First-principles data

Q: What does RPBE//rev-vdW-DF2 give for the reaction Ru(dmbd)(CO)3* + O* → Ru(CO)3* + CH3C(CH2)C(CH2)(CH3)O* on Ru(0001) (dmbd: 2,3-dimethylbutadiene) (remark: a ligand is bound by another atom than usual; only an estimate, as no saddle converged)?
A: The activation barrier from the separately adsorbed reactants is 2.59 eV.

Q: What does PBEsol on rescaled r2SCAN geometries give for the Rh-C pair (Rh on Cu's site and interstitial C) in Cu in Fm-3m (108-site supercell, 3.09 Å apart, sharing 3 host neighbours, C beside 6 Cu) (remark: not checked against measurements; may not be converged with the k-mesh)?
A: The binding energy (positive if they attract) is -0.024 eV.

Task: estimate the RPBE on r2SCAN+rVV10 geometries result for a capacitor at V = 0 (film: wurtzite Al$_{0.67}$Sc$_{0.33}$N (0001), both electrodes: CoAl (001) with Co termination) (t = 8 cation layers, ordered zigzag chains of minority cations, CoAl (CsCl type) strained to film, monodomain, abrupt interfaces) (remark: not checked against measurements; sensitive to spin).
Answer: out-of-plane electric field in the film (negative if it opposes the polarization) -6.3 MV/cm

Q: What does HSE give for the Al-F pair (Al$_{\mathrm{La}}$–F$_{\mathrm{O}}$) in hexagonal La$_2$O$_3$ (global-minimum configuration found for each charge state) (remark: not checked against measurements)?
A: The lowest principal value of the elastic dipole (positive if it expands the crystal) (charge +1, Fermi level at the valence band top) is -10.5 eV, the middle principal value of the elastic dipole (positive if it expands the crystal) (charge +1, Fermi level at the valence band top) is -7.5 eV and the highest principal value of the elastic dipole (positive if it expands the crystal) (charge +1, Fermi level at the valence band top) is 2.9 eV.

Q: What does rev-vdW-DF2 on r2SCAN+rVV10 geometries give for one N2 molecule in a-HfSiO$_4$ (at the bottleneck of one simulation cell, centered 1.55 Å from the nearest atom of the unperturbed glass, shortest guest–host contact N···O 2.42 Å) (remark: not checked against measurements; a learned potential made the glass; bonds of the glass change; what the saddle joins is unconfirmed; the top is approximate, as no saddle converged)?
A: The barrier to permeation (highest point of the easiest path through the glass, relative to the free gas) is 1.97 eV and the barrier to diffusion (highest point of the easiest path through the glass, relative to the lowest site) is 1.89 eV.

Q: What does HSE06 on r2SCAN geometries give for an In atom (neighbours O at 2.03, 2.06, 2.10 and 2.13 Å; nearest metal Zn at 3.08 Å; 2.5 Å from the defect) at an O vacancy (charge +1; the missing O was bonded to 1 In, 1 Ga and 2 Zn; nearest metals Ga at 1.8 Å, Zn at 2.0 Å, In at 2.5 Å, Zn at 2.6 Å and Ga at 3.2 Å) in amorphous In-Ga-Zn oxide (In:Ga:Zn = 1:1:4) (remark: a learned potential made the glass; this form is never the stable one in HSE06)?
A: The net s spin on the atom (in its PAW sphere) is 0.002 electrons, the net p spin on the atom (in its PAW sphere) is 0.002 electrons and the net d spin on the atom (in its PAW sphere) is 0.002 electrons.

Task: estimate the PBEsol (partly with r2SCAN force constants) + T-matrix and Boltzmann transport result for a Cr-for-B substitution in zincblende BAs (q = +1, 2S = 2, no scattering by free electrons or holes) (remark: the same calculation in r2SCAN missed its lab check on dopants that give free carriers; leaves out scattering by the defect's spin or reorientation; rough, as it's largely extrapolated to long waves; from a small supercell, whose images affect the defect strongly).
Answer: lattice thermal conductivity at 300 K (1e21 defects/cm³) 38.9 W/(m K)

Task: estimate the optB88-vdW//rev-vdW-DF2 result for CHCHCHCCH* → CHCHCCH* + CH* on Si-terminated IrSi(011) (lattice parameters b < a < c) (remark: the same calculation in rev-vdW-DF2 missed its lab check).
Answer: activation barrier from the adsorbed reactant 1.55 eV

Q: What does r2SCAN+rVV10 give for polar o-HfO$_2$ with 18.8% of the cations replaced by Nd and 4.69% of the O sites left vacant as compensation (0 GPa, Hf$_{26}$Nd$_6$O$_{61}$ quasirandom supercell, single configuration, single domain, 1-axis on the long axis, 3-axis on the polarization vector as defined from cubic fluorite) (remark: not checked against measurements; the polar phase is strongly distorted)?
A: The piezoelectric constant e33 is -0.81 C/m², the piezoelectric constant e31 is -0.82 C/m², the piezoelectric constant e32 is -0.61 C/m², the piezoelectric constant e15 is 0.12 C/m² and the piezoelectric constant e24 is 0.43 C/m².

Task: estimate the r²SCAN result for Ti substituting for Al at the Σ5 (310)[001] symmetric tilt grain boundary in L1_2-Al$_3$Sc (Al-site substitution at the loosest site, GB area per solute 1.06 nm²) (remark: not checked against measurements).
Answer: segregation energy from a substitutional site in bulk Al3Sc (negative if bound) 0.10 eV

Task: estimate the r2SCAN on r2SCAN+rVV10 geometries result for La in place of Hf paired with a vacancy of O at the 180° domain wall on (100) in polar orthorhombic (Pca21) Hf0.5Zr0.5O2 (with the tetragonal pattern reversed and the polar layers in register, cations ordered in planes that alternate along c, charge +1, defect at (0, 0, 0) and (-0.25, -0.25, -0.25) of the non-polar parent's cell, 3-fold O site, one defect per 51 Å² of wall) (remark: not checked against measurements; the defect changes its form as the wall passes; uncorrected for its images' field, which can attract the wall).
Answer: size of its energy difference between the two domains 1.510 eV

Task: estimate the harmonic transition-state theory on optB88-vdW//rev-vdW-DF2 result for MoO$_2$Cl$_2$(a) → MoOCl$_2$(a) + O(a) on the Mo(110) surface with a preadsorbed hydrogen density of 5.3 atoms/nm² (surface cell area 1.12 nm²) (remark: the same calculation in rev-vdW-DF2 missed its lab check on clean surfaces' barriers; may be too fast, as any rise to the separated fragments isn't counted).
Answer: log10 of the reaction probability per collision from the gas (300 °C, if the layer doesn't block it) 0.0